First-principles data

LAK gives La6HfSc2 (Immm) (remark: doubtful: it includes the strain energy of another functional's geometry) a mixing energy relative to La2Sc and La2Hf in the Immm structure of -0.224 meV/atom.